Computed values

formula & symmetry & method & remark & energy relative to the I-42m phase [meV/atom] \\
\hline
cubic Zr$_{2}$LaNaO$_{6}$ & Fm-3m, cubic & DFT-PBEsol & doubtful: it includes the strain energy of another functional's geometry & 105.3 \\
kesterite SnHgCu$_{2}$S$_{4}$ & - & DFT-PBE & - & 2.19 \\